## NiS2O6 (space group R3)
r2SCAN+U+rVV10 results
heat of formation: -1.25 eV per atom